Sc6Cu16Si7 in Fm-3m (elements: metals) was studied in LDA, where its lowest formation energy of an AB + BA antisite defect pair equals 0.91 eV. ScMnB4 in Pbam, orthorhombic (elements: metals) was studied in r2SCAN, where its lowest formation energy of an AB + BA antisite defect pair equals 4.52 eV. Within r2SCAN+rVV10, CsAg2VSeS3 in Ama2, orthorhombic (elements: metals) is found to have a lowest formation energy of an AB + BA antisite defect pair of 1.35 eV. Within r2SCAN, HfPdGe in F-43m, cubic (elements: metals) (remark: another defect is cheaper) is found to have a lowest formation energy of an AB + BA antisite defect pair of 3.93 eV. Within r2SCAN, Fe4Co5 in I4/mmm, tetragonal is found to have a lowest formation energy of an AB + BA antisite defect pair of 0.10 eV. Within r2SCAN, MnIrP in Pnma, orthorhombic (elements: metals) is found to have a lowest formation energy of an AB + BA antisite defect pair of 1.18 eV. Within r2SCAN, Ca2Pd3O5 in Cmmm, orthorhombic (elements: metals) is found to have a lowest formation energy of an AB + BA antisite defect pair of 2.02 eV. Within r2SCAN, NdCoSi in P4/nmm, tetragonal (elements: metals) is found to have a lowest formation energy of an AB + BA antisite defect pair of 3.21 eV. Within r2SCAN+rVV10, SrCd2Sb2 in P-3m1 (elements: metals) is found to have a lowest formation energy of an AB + BA antisite defect pair of 2.27 eV. Within r2SCAN, OsSi2P4 in P1, triclinic is found to have a lowest formation energy of an AB + BA antisite defect pair of 3.06 eV. RbRhS2 in R-3m, rhombohedral (elements: metals) was studied in r2SCAN+rVV10, where its lowest formation energy of an AB + BA antisite defect pair equals 5.99 eV. Within r2SCAN, MnAlB in Cmcm, orthorhombic (elements: metals) is found to have a lowest formation energy of an AB + BA antisite defect pair of 1.32 eV. RaCd2As2 in P-3m1, trigonal (elements: metals) was studied in r2SCAN+rVV10, where its lowest formation energy of an AB + BA antisite defect pair equals 3.49 eV. Within r2SCAN+rVV10, ordered ThTe1.5Se0.5 in P2_1/m, monoclinic (elements: metals) is found to have a lowest formation energy of an AB + BA antisite defect pair of 5.22 eV. As2Te2S in R-3m, rhombohedral was studied in r2SCAN+rVV10, where its lowest formation energy of an AB + BA antisite defect pair equals 0.51 eV. Within r2SCAN, W3TeS5 in Pnma, orthorhombic is found to have a lowest formation energy of an AB + BA antisite defect pair of 8.78 eV. Within r2SCAN, FeAlSi in I4mm (elements: metals) is found to have a lowest formation energy of an AB + BA antisite defect pair of 0.15 eV. SrZn2N2 in P63/mmc was studied in HSE06, where its lowest formation energy of an AB + BA antisite defect pair equals 3.53 eV. Within r2SCAN, CaNi5In in R-3m, rhombohedral is found to have a lowest formation energy of an AB + BA antisite defect pair of 1.34 eV. CsScTe4 in P4/nbm, tetragonal (elements: metals) was studied in r2SCAN+rVV10 (remark: another defect is cheaper), where its lowest formation energy of an AB + BA antisite defect pair equals 2.76 eV. RhSbSe in P2_13, cubic (elements: metals) was studied in r2SCAN, where its lowest formation energy of an AB + BA antisite defect pair equals 4.65 eV. Within r2SCAN, K2AuAs in Cmcm, orthorhombic (elements: metals) is found to have a lowest formation energy of an AB + BA antisite defect pair of 1.52 eV. Within r2SCAN, Mn5Si in C2/m, monoclinic is found to have a lowest formation energy of an AB + BA antisite defect pair of 0.59 eV. Within r2SCAN, Sr2PdO3 in Immm, orthorhombic (elements: metals) is found to have a lowest formation energy of an AB + BA antisite defect pair of 4.55 eV. Within r2SCAN, CsTaTeO6 in Imma, orthorhombic (elements: metals) is found to have a lowest formation energy of an AB + BA antisite defect pair of 0.16 eV. Os2Al3 in I4/mmm was studied in r2SCAN, where its lowest formation energy of an AB + BA antisite defect pair equals 2.06 eV. Within r2SCAN+rVV10, KTmZrSe4 in P2/c, monoclinic (elements: metals) is found to have a lowest formation energy of an AB + BA antisite defect pair of 0.10 eV. Within r2SCAN, MnP-type rhodium monosilicide (elements: metals) is found to have a lowest formation energy of an AB + BA antisite defect pair of 3.96 eV. SrMg3Pt2 in P6/mmm, hexagonal (elements: metals) was studied in r2SCAN, where its lowest formation energy of an AB + BA antisite defect pair equals 0.35 eV. Within r2SCAN, Mg5Pt2 in Ibam, orthorhombic (elements: metals) is found to have a lowest formation energy of an AB + BA antisite defect pair of 1.71 eV. LiAc2AgO4 in P-1, triclinic was studied in r2SCAN, where its lowest formation energy of an AB + BA antisite defect pair equals 0.58 eV. half-Heusler HfPtSn (elements: metals) was studied in r2SCAN, where its lowest formation energy of an AB + BA antisite defect pair equals 3.78 eV.